DFT results

Within HSE06 with spin–orbit coupling, holes in LiSrSbS3 in P21/c is found to have a Seebeck coefficient (1e+18 cm⁻³ doping, 900 K) of 712 μV/K, a Seebeck coefficient (1e+19 cm⁻³ doping, 900 K) of 514 μV/K, a Seebeck coefficient (1e+20 cm⁻³ doping, 900 K) of 318 μV/K and a Seebeck coefficient (1e+21 cm⁻³ doping, 900 K) of 134 μV/K. Within r2SCAN+rVV10, KCeSiS4 in P21 (at 300 K) is found to have an upper cut-off frequency enclosing 50% of the integrated spectral thermal conductivity κ(ω) of 32 cm^-1 and an upper cut-off frequency enclosing 90% of the integrated spectral thermal conductivity κ(ω) of 169 cm^-1. Within r2SCAN with spin–orbit coupling, electrons in SrHfO3 in Cmcm is found to have a Seebeck coefficient (1e+18 cm⁻³ doping, 900 K) of -633 μV/K, a Seebeck coefficient (1e+19 cm⁻³ doping, 900 K) of -436 μV/K, a Seebeck coefficient (1e+20 cm⁻³ doping, 900 K) of -250 μV/K and a Seebeck coefficient (1e+21 cm⁻³ doping, 900 K) of -117 μV/K. Within HSE06 with spin–orbit coupling, conduction electrons in CuSe₂Cl in P2₁/c, #14 is found to have a Seebeck coefficient (1e+18 cm⁻³ doping, 300 K) of -488 μV/K, a Seebeck coefficient (1e+19 cm⁻³ doping, 300 K) of -294 μV/K, a Seebeck coefficient (1e+20 cm⁻³ doping, 300 K) of -129 μV/K and a Seebeck coefficient (1e+21 cm⁻³ doping, 300 K) of -43 μV/K. MgZn4Te5 in P3m1 was studied in r2SCAN+rVV10, where its formation energy relative to the convex hull equals 17 meV/atom, its E_coh equals 2.72 eV atom⁻¹, its mass density equals 5.27 g/cm^3 and its E_form (SOC) equals -0.606 eV atom⁻¹. Ag₂ZnGeTe₄ in I4̄, #82 (300 K) was studied in r2SCAN+rVV10, where its upper cut-off frequency enclosing 50% of the integrated spectral thermal conductivity κ(ω) equals 20 cm^-1 and its upper cut-off frequency enclosing 90% of the integrated spectral thermal conductivity κ(ω) equals 73 cm^-1. Within r²SCAN, CaH2P2O7 in C2/c is found to have a square root of the a-axis mean-square displacement of P at 298 K of 0.088 Å, a u_rms(P) along b at 298 K of 0.086 Å, a u_rms of P along c at 298 K of 0.099 Å, a square root of the a-axis mean-square displacement of O at 298 K of 0.120 Å, a u_rms(O) along b at 298 K of 0.105 Å and a u_rms of O along c at 298 K of 0.129 Å. Within r²SCAN, Ca₂Nb₂O₇ in P2₁, #4 is found to have an isochoric specific heat capacity (298 K) of 0.561 J g⁻¹ K⁻¹.